First-principles data

## gas-phase reaction Si(OCH3)3(CH2CH2CH3) + SiH(OSiH3)3 → Si(OCH3)2(CH2CH2CH3)(Si(OSiH3)3) + CH3OH, second reactant: a molecular model of a hydride; surface modeled: silica
ωB97X-D3(BJ) results
Si-O distance (reacting bond in the first reactant): 1.64 Å
Si-O Mayer bond order (reacting bond in the first reactant): 1.21
Hirshfeld charge on the Si in the first reactant: 0.51 e
H-Si distance (reacting bond in the second reactant): 1.47 Å
H-Si Mayer bond order (reacting bond in the second reactant): 0.97

## the reaction RuO(dmpd)* → RuO* + dmpd* on Ru(0001), dmpd: 2,4-dimethylpentadienyl
r²SCAN+rVV10//rev-vdW-DF2 results
remark: this method puts whole depositions too far uphill
reaction energy (each species adsorbed separately): 0.03 eV

## amorphous InGaZnO4 with 6.9 OH per 100 Å² of surface, reaction [C4H9S]* + Ru(tmm)(CO)3 → [C4H9S]Ru(tmm)(CO)2* + CO (Ru(tmm)(CO)3 = tricarbonyl(trimethylenemethane)ruthenium) at a full inhibitor layer of butanethiol (bound by BuSH + OH* → C4H9S* + H2O; 5.2 per nm²), less one molecule per cell,, in-plane cell area 1.16 nm²
r²SCAN+rVV10 results
remark: an unconfirmed saddle; one patch of a glass that a learned potential made; the slab has a lower form
reacting Ru-S distance at the transition state: 3.16 Å
reacting Ru-C distance at the transition state: 3.15 Å

## isolated Cu adatom on Mo(110) under 1.5% biaxial tensile strain
transition-state theory on PBEsol with r²SCAN+rVV10's prefactor results
remark: not checked against measurements
rate per path of hopping in the easiest direction (25 °C): 2e+07 s⁻¹
rate per path of hopping in the easiest direction (100 °C): 1.8e+08 s⁻¹
rate per path of hopping in the easiest direction (250 °C): 2.2e+09 s⁻¹
rate per path of hopping in the easiest direction (400 °C): 8.6e+09 s⁻¹

## isolated slab with 8 metal-atom layers built from bulk P42/nmc HfO2 in the (112) orientation, indices for (a, b, c) = (3.6, 3.6, 5.2) Å, substitutional NH on O sites, 3 per 36 Å² on each side
r²SCAN+rVV10 results
remark: not checked against measurements
surface energy (mean of both faces, relative to the crystal and free NH3 and H2O at 0 K): 3.14 J/m²
energy relative to the bulk monoclinic (P21/c) phase and free NH3 and H2O at 0 K: 1017.9 meV per cation
energy of the crystal that it was cut from relative to the bulk monoclinic (P21/c) phase: 127.8 meV per cation
energy change from the bare film (per O replaced by NH, taking up NH3 and giving off H2O, negative if favorable): 0.794 eV

## aqueous [Bi(NO3)(H2O)7]²⁺, square antiprismatic, singlet, ligand bound by 1 O; ligand, in any protonation state: nitrate
ωB97M-V/SMD//B3LYP-D4 with no outer waters results
Wiberg bond order from Bi to the ligand's O: 0.20
lowest Wiberg bond order from Bi to water: 0.23
highest Wiberg bond order from Bi to water: 0.25

## beta-Si3N4 (P63/m), Zr on Si's site, net spin 0 μB at charge 0 and 1 μB at charge -1
DD-r²SCAN results
remark: such barriers missed their lab check, and real ones can be far lower
classical capture barrier from the configuration-coordinate curves (electron capture at charge 0): 0.56 eV
Marcus capture barrier (electron capture at charge 0): 0.30 eV

## (111)-oriented Si with 100% of its top-layer atoms carrying one CH3 apiece, etch step (*Si)3Si(CH3) + HF(g) + H2O(g) → (*Si)2SiF(CH3) + *SiH + H2O(g) (HF breaking the Si-Si back bond, with H2O as the proton's relay), A_cell = 1.15 nm²
RPBE//r²SCAN+rVV10 results
remark: r2SCAN+rVV10 missed its lab check on barriers
activation barrier (from the adsorbed state): 4.01 eV
transition-state energy (relative to the separated reactants): 3.73 eV
reverse barrier (from the adsorbed products): 2.91 eV

## gas-phase reaction Hf(MeCp)2(CH3)2 + cyclo[NHSiH2NHSiH2] → Hf(cyclo[NSiH2NHSiH2])(MeCp)2(CH3) + CH4, second reactant: a molecular model of a silazane ring of two Si; surface modeled: silicon nitride
PW6B95-D3(BJ)//ωB97X-D3(BJ) results
remark: not checked against measurements; a structure keeps a stray imaginary mode
reaction enthalpy at 298 K: -146.1 kJ/mol

## gas-phase formation of In(NH2NH)(CH3)2 and CH4 from In(CH3)3 and N2H4 by protonolysis
PBE0-D3(BJ)//ωB97X-D3(BJ) results
remark: the same calculation in ωB97M-V missed its lab check on activation energies
activation enthalpy at 298 K (from separated reactants, singlet path): 58.3 kJ/mol

## bare Cu(111), ordered monolayer of the phosphonic acid C8H19O3P (R-PO(OH)2 → RPO3H* + ½ H2, R = octyl), 4.55 molecules per nm², 1 per cell
rev-vdW-DF2 results
remark: this kind of calculation missed its lab check
monolayer thickness (from the uncoated surface's top atom to the molecules', not counting H): 12.5 Å

## KTaO3 with the perovskite structure, biaxially strained (001) film, ε = +3%, Amm2 structure, pseudocubic axes apc ≤ bpc
DFT (LDA) results
remark: not checked against measurements
mean polar displacement of Ta along a: 0.125 Å
mean polar displacement of Ta along b: 0.125 Å
mean polar displacement of Ta along c: 0.000 Å

## silicon-doped tetragonal HfO2 (P42/nmc) with 6.25% of cation sites taken by Si and 1.56% of O sites empty without charge compensation, zero stress, one Hf30Si2O63 special quasirandom structure (SQS)
r²SCAN+rVV10 results
remark: the tetragonal cell is distorted, and is tetragonal only on average
effective coordination number of Si: 4.0
mean bond length of Si: 1.670 Å
effective coordination number of Hf: 6.4
mean bond length of Hf: 2.125 Å
effective coordination number of O: 3.0
mean bond length of O: 2.065 Å

## gas-phase reaction CH3CH(CH3)OH → CH3C(CH3)OH + H
a collision-limit estimate on CCSD(T)//PBE0-D3(BJ) with Lindemann falloff results
remark: not checked against measurements
log10 of an upper bound on the rate constant in s⁻¹ (300 °C, in 100 Pa of N2): -18.7

## wurtzite Al0.67Sc0.33N with Mg on 2.08% of the cation sites and Hf on 2.08% of the cation sites, stress-free, one quasi-random Al30Sc16HfMgN48 cell
r²SCAN+rVV10 results
remark: not checked against measurements
lattice constant a: 3.280 Å
lattice constant c: 4.993 Å

## CsCl-type RuAl bicrystal with Mn-for-Al substitution at its Σ5 (310)[001] symmetric tilt boundary, 3.55 solute atoms/nm²
DFT-r2SCAN results
shortest Mn-Ru distance: 2.52 Å
shortest Mn-Al distance: 2.53 Å
shortest Mn-Mn distance: 2.98 Å
Bader charge of the Mn solute: 0.48 e
expansion normal to the boundary, relative to the clean one: -0.02 Å
magnetic moment of the Mn solute: 3.63 μB

## 4H-carborundum (P63mc, no. 186), zinc diffusing interstitially, path: the lowest for long-range travel within one plane, charge 0
DFT-PBEsol results
remark: not checked against measurements
migration barrier: 0.65 eV

## clean TiN(100), ordered monolayer of the phosphonic acid C4H11O3P (R-PO(OH)2 → RPO3H* + ½ H2, R = butyl), 3.74 molecules per square nanometre, with 1 in the computational cell
rev-vdW-DF2 results
remark: this kind of calculation missed its lab check; such tilts were far too large
tilt of the tails from the surface normal: 61 degrees

## an O vacancy in a stack of monoclinic HfO2(010) between W(110) electrodes, 7.0 Å from the electrode's outer plane at interface 2, in the monoclinic HfO2, at a site bonded to 3 Hf, 9.4×10¹³ per cm²
DFT-r2SCAN results
remark: one site in one model; includes a wider rearrangement of the stack; not checked against measurements
formation energy at the electrode's Fermi level (against O2 molecules): 6.83 eV
scavenging energy to move this site's O into the electrode (negative if favourable) (between the electrode's inner atoms): 7.12 eV
energy to move this site's O to the nearer interface (negative if favourable): 2.41 eV

## a-InZnO (In:Zn = 1:2), O atom (bonded to 4 Zn; 2.72 Å from the defect) at interstitial H (charge -1; as H on metal; nearest metals Zn at 1.7 Å, Zn at 1.7 Å, Zn at 1.8 Å, Zn at 2.8 Å and In at 3.2 Å)
DFT-r2SCAN results
remark: not checked against measurements; a learned potential made the glass; it may ionize in a larger cell; usually not the lowest form at this charge; without the cell's charged background, about 0.2 eV higher per unit of positive charge; with the core hole its sign may differ
initial-state O 1s binding-energy shift (relative to its element's mean in the defect-free film): -0.01 eV
initial-state O 1s binding-energy shift (relative to the same atom without the defect): -0.39 eV

## wurtzite ZnO (P63mc), Ru on Zn's site, charge +3, spin 1/2, about Cs symmetry, nucleus: O with 4 Zn at 1.93 to 1.99 Å, 3.95 Å from the atom with the most spin, mean of 2 alike
r²SCAN on HSE06 geometries results
remark: in a test radical the isotropic part was over 25% off the all-electron value
isotropic ¹⁷O hyperfine coupling a: -3.86 MHz
axial ¹⁷O hyperfine coupling b (A∥ = a + 2b): -1.62 MHz

## ferroelectric LN, interstitial chromium atom
DD-RSH-CAM results
remark: a lower state may be missing; less sure for a partly filled d or f shell; the guest may have taken a host atom's site; this method missed its lab check
transition level above valence band (+3/+2): 5.23 eV
transition level below conduction band (+3/+2): 1.06 eV

## elementary step MoF6(ads) + Si(ads) → MoF5(ads) + SiF(ads) on the Si-terminated (110) surface of Mo5Si3
optB88-vdW//rev-vdW-DF2 results
remark: the same calculation in rev-vdW-DF2 missed its lab check; the saddle is only one stage's, and another may be higher; DFT didn't follow the whole path
activation barrier from the separately adsorbed reactants: 0.41 eV

## zinc-blende gallium(III) arsenide (F-43m, no. 216), nitrogen substitutional on arsenic adjacent to a vacant arsenic site, charge +1, atom: N with 4 Ga at 1.97 to 2.11 Å, part of the defect
HSE06 ΔSCF on r²SCAN geometries results
remark: such values missed their lab check; one k-point can split like atoms by about 0.3 eV
core-level N 1s binding-energy shift (relative to N on As's site at charge 0): 0.37 eV

## gaseous TaOI, name: iodooxotantalum
ωB97X-D3(BJ) results
remark: a ground state's spin is unsure
zero-point energy: 0.086 eV

## hexagonal lanthanum(III) oxide, silicon substitutional on lanthanum adjacent to a vacant oxygen site, lowest-energy structure taken separately for each charge
DFT-HSE06 results
remark: the supercell may bias an open shell's anisotropy; not checked against measurements
transition level above the valence band top at a hydrostatic volume change of -1.5% (+3/+2): 3.700 eV
transition level above the valence band top at a hydrostatic volume change of +1.5% (+3/+2): 3.727 eV
transition level above the valence band top at -2% biaxial strain in the (001) plane (+3/+2): 3.711 eV
transition level above the valence band top at -1% strain under uniaxial stress along [100] in the most favourable orientation (+3/+2): 3.691 eV
transition level above the valence band top at +1% strain under uniaxial stress along [100] in the most favourable orientation (+3/+2): 3.711 eV

## InP (space group F-43m) doped with C to 1.2×10²¹ cm⁻³ (6.25% substitution of P), periodically arranged neutral impurities, cell dimensions from r2SCAN+rVV10 for the undoped crystal, no spin-orbit interaction
TASK on r²SCAN geometries results
remark: not checked against measurements
Fermi level below the valence band edge (undoped host with as many holes in jellium): 0.283 eV

## Sn-alloyed SrTiO3 perovskite with 3 Sn on the Ti sublattice per 8 formula units, one SQS supercell relaxed to zero stress, P1 symmetry, pseudocubic a ≤ b ≤ c
r²SCAN+rVV10 results
remark: not checked against measurements; functionals disagree on how polar it is; omits the quantum motion that keeps real SrTiO3 non-polar; includes local shifts around the defects
mean polar displacement of Ti along a: 0.041 Å
mean polar displacement of Ti along b: 0.040 Å
mean polar displacement of Ti along c: 0.033 Å

## reaction Rh(CH2CHCHCH2)(Cp)* + H* → Rh(CH2CHCHCH2)* + CpH* on Rh(211)
harmonic transition-state theory on rev-vdW-DF2 results
remark: this method missed its lab check on barriers; the path may rise further; only an estimate, as no saddle converged
log10 of the forward rate constant in s⁻¹ (200 °C, per site at unit coverages): -7.4
log10 of the forward rate constant in s⁻¹ (300 °C, per site at unit coverages): -3.8
log10 of the forward rate constant in s⁻¹ (400 °C, per site at unit coverages): -1.3
log10 of the backward rate constant in s⁻¹ (300 °C, per site at unit coverages): -9.9

## adsorbed AlCl2I on Al/Ni-terminated NiAl(110)
RPBE//rev-vdW-DF2 results
remark: the same calculation in rev-vdW-DF2 missed its lab check on binding energies; a pose with a barely broken bond is lower; some starts fell apart, so it may be short-lived
harmonic free energy of adsorption at 10 Pa (200 °C): 0.52 eV
harmonic free energy of adsorption at 10 Pa (300 °C): 0.78 eV
harmonic free energy of adsorption at 10 Pa (400 °C): 1.03 eV

## gaseous Sb(NMe2)3
PBE0-D3(BJ) results
shortest Sb-N distance (centre to ligand): 2.022 Å
longest Sb-N distance (centre to ligand): 2.039 Å
intrinsic atomic orbital charge on the central Sb: 1.10 e
Bader charge on the central Sb: 1.61 e

## amorphous phase of In-Ga-Zn-O with 1:3:6 cation stoichiometry, Zn atom (neighbours O at 1.91, 1.93 and 1.98 Å; nearest metal Zn at 2.87 Å; 3.93 Å from the defect) at an O vacancy holding one H (charge 0; as H on metal; the missing O was bonded to 1 Ga and 3 Zn; nearest metals Zn at 1.8 Å, Ga at 1.9 Å, Zn at 2.2 Å, Zn at 2.7 Å and Zn at 3.5 Å)
DFT-r2SCAN results
remark: not checked against measurements; a learned potential made the glass; it may ionize in a larger cell; the isotropic part lacks core polarization; this form is never the stable one in HSE06
isotropic ⁶⁷Zn hyperfine coupling: 67.9 MHz
principal ⁶⁷Zn hyperfine value (smallest in size): 62.8 MHz
principal ⁶⁷Zn hyperfine value (middle in size): 65.1 MHz
principal ⁶⁷Zn hyperfine value (largest in size): 75.9 MHz